Computed values

We ran optB88-vdW//r²SCAN+rVV10 on the reaction O-H* + Ru(EtCp)2 → O-Ru(EtCp)* + EtCpH (Ru(EtCp)2 = bis(ethylcyclopentadienyl)ruthenium) on OH-terminated 4H-SiC(0001) (one OH per surface Si atom) (0.98 nm² cell) (remark: not checked against measurements; on the hexagonally stacked one of this polytype's two terraces; the gaseous product is hardly bound there) and found that its ΔE_rxn (separated reactants → adsorbed products) is 1.53 eV.
We ran ωB97M-V//ωB97X-D3(BJ) on gaseous Rh(PF3)2 (name: bis(trifluorophosphine)rhodium) (remark: spin-contaminated) and found that its change in cation energy upon geometry optimization from the neutral structure is -0.69 eV.
When the gas-phase dissociation Te(NCO)2 → Te(NCO) + NCO is calculated with CCSD(T)//ωB97X-D3(BJ) (remark: not checked against measurements), the 0 K bond dissociation energy is 2.54 eV.
We ran PBEsol on HSE06 geometries on the Si_{N} defect in beta-Si3N4 (charge +2, spin 1/2, on the N site with 3 Si at a mean 1.73 Å, about C1 symmetry, nucleus: Si with 3 N at 1.70 to 1.72 Å and 1 Si at 2.22 Å, 2.22 Å from the atom with the most spin) and found that its spin density integrated over the atom's Voronoi cell is 0.032 electrons.
We ran harmonic transition-state theory on r²SCAN+rVV10//rev-vdW-DF2 on the loss of one H atom from adsorbed NH3 to the Ru(0001) surface, leaving NH2* and H*, at a CH2CHCHCH2 precoverage of 2.0 per nm² (1.02 nm² cell) (remark: the same calculation in rev-vdW-DF2 missed its lab check on clean surfaces' barriers) and found that its log10 kf(200 °C) in s⁻¹ is 3.8, its log10 kf(300 °C) in s⁻¹ is 5.5, its log10 kf(400 °C) in s⁻¹ is 6.6 and its log10 of the reverse rate constant in s⁻¹ at 300 °C, per site at unit coverages is 1.1.
We ran transition-state theory on rev-vdW-DF2//r²SCAN+rVV10 on the reaction [CH3S]* + MoCl5 → Cl* + [CH3S]MoCl4* at a full inhibitor layer of methanethiol (bound by MeSH → CH3S* + ½ H2; 6.2 per nm²), less one molecule per cell, on TiN(100) (clean surface) (1.78 nm² cell, gas at 10 Pa) (remark: not checked against measurements; from a constrained structure, not a true saddle; its electronic state is in doubt; the adsorbed precursor is ionized, so this holds only at about one per cell; the top may be a constrained point on the way into the layer; with estimated vibrations) and found that its decadic logarithm of the rate coefficient in s⁻¹ for reaction out of the adsorbed state at 400 °C is 10.1.
We ran PBEsol ΔSCF on r²SCAN+rVV10 geometries on a C atom (in C6H15O3Si; bonded to 3 H and C; one of 3 alike) of reacted Si(OEt)4 (split into C6H15O3Si (on Al and Ru) and C2H5O (on Al and Ru)) on pristine RuAl (110) facet (coverage 1.00 per nm²) (remark: its lab check passed, but had no case like this; other products may be lower) and found that its C 1s core-level binding energy (CLBE, Fermi-level reference, aligned to one measured peak) is 284.87 eV.
When the C_{Ge} defect in cristobalite-like GeSe2 (space group I-42d, No. 122) is calculated with DD-RSH-CAM (remark: a further charge may be stable), the max. stable charge state q is 0.00 e.
When the reaction MoHO2F* → MoO2F* + H* on Mo(110) is calculated with harmonic transition-state theory on rev-vdW-DF2 (remark: this method missed its lab check on barriers), the log10 kf(200 °C) in s⁻¹ is 11.7, the log10 kf(300 °C) in s⁻¹ is 12.0, the log10 kf(400 °C) in s⁻¹ is 12.2 and the log10 of the reverse rate constant in s⁻¹ at 300 °C, per site at unit coverages is 9.9.
When dissociative electron capture by gaseous TaF3(NH2) to give TaF2(NH2) + F⁻ is calculated with CCSD(T)//ωB97X-D3(BJ) (remark: not checked against measurements), the Eth (thermochemical, 0 K) is 2.33 eV.
When the reaction Ga(CH3)3(g) + H* → Ga(CH3)2* + CH4(g) (exchange with a surface group; the molecule's C atom bonds to the surface group's H atom, and the rest of the molecule stays on the surface) at a surface Ga atom on H-covered GaN(0001) (H on three top atoms in four, 1.05 nm² cell) is calculated with r²SCAN+rVV10 (remark: not checked against measurements; other bonds change too), the Ea from the start of the path is 2.35 eV and the ΔE‡ measured from the infinitely separated reactants is 0.96 eV.
When P21/c ZrO2 with 6.25% of the cations replaced by Si (clamped to the polar phase's (111) plane at -1% biaxial strain, in its own lowest orientation, one quasi-random Zr30Si2O64 cell) is calculated with r²SCAN (remark: not checked against measurements; the monoclinic phase is strongly distorted), the total energy relative to the ferroelectric orthorhombic (Pca2_1) film is -2.9 meV per formula unit.
When gaseous AlMe2(OSiH3) is calculated with PBE0-D3(BJ), the μ is 1.30 D, the E_HOMO is -7.67 eV, the calculated E_LUMO − E_HOMO is 7.08 eV, the ZPE is 263.3 kJ mol⁻¹, the entropy at 298 K and standard pressure is 428 J/(mol K) and the harmonic IR peak position of the most intense band is 1121 cm^-1.
When the jump of one host Al atom into a neighboring Al vacancy in IrAl (space group Pm-3m) (2.99 Å jump with fractional vector 1, 0, 0) is calculated with PBEsol + a wind-force scattering model (remark: the same calculation in r2SCAN missed its lab check; the scattering model may not suit this case; the calculated sign isn't robust; its sign is often wrong in transition metals), the electromigration wind-force coefficient K, Z*_wind × ρ, with j parallel to the jump vector (negative = force in the direction of electron flow) is 0.000 μΩ·cm.
When an O atom (bonded to 1 In and 2 Zn; to 1 In and 3 Zn without the defect; 1.69 Å from the defect) at interstitial H (charge -1; as a hydroxyl; nearest metals Ga at 2.4 Å, In at 2.5 Å, Zn at 2.7 Å, In at 2.9 Å and In at 3.0 Å) in a-InGaZnO4 (low density, 4.75 g/cc) is calculated with r²SCAN (remark: such values missed their lab check; a learned potential made the glass; metals trap two of the electrons, and in HSE06 such forms are almost never as stable as charge +1), the oxygen-17 quadrupolar coupling C_Q is 3.14 MHz and the electric field gradient asymmetry parameter is 0.29.
We ran optB88-vdW//rev-vdW-DF2 on the reaction 8 Al(C2H5)3(g) + RuCl2(CO)3(g) → RuAl6(s) + 2 AlCl(g) + 12 C2H4(g) + 12 C2H6(g) + 3 CO(g) (remark: this method missed its lab check, putting depositions too far uphill) and found that its ΔEel for the reaction is 3.11 eV, its Gibbs free energy of reaction at 200 °C and 1 bar partial pressure of each gas is -9.67 eV, its Gibbs free energy of reaction at 300 °C and 1 bar partial pressure of each gas is -12.15 eV and its Gibbs free energy of reaction at 400 °C and 1 bar partial pressure of each gas is -14.56 eV.